First-principles data

Within MACE-MPA-0 (machine-learned potential), orthorhombic TiPt3Al8 [C222, No. 21] is found to have a ΔEf of -0.52 eV per atom.